Computed values

Formula	System	Theory	Remark	Barrier to hop into a neighbouring Ru vacancy [eV]
Sn_Ru in a-Ru80P20	mean value over the sites sampled	r2SCAN	not checked against measurements; a learned potential made the glass; some hops end in hardly any well; only 2 sites gave a value; sites were chosen for an easy hop of the host's atom	0.51
Bi_Ru in a-Ru50Zr50	mean value over the sites sampled	PBEsol on r2SCAN geometries	not checked against measurements; a learned potential made the glass; only 2 sites gave a value; sites were chosen for an easy hop of the host's atom	0.83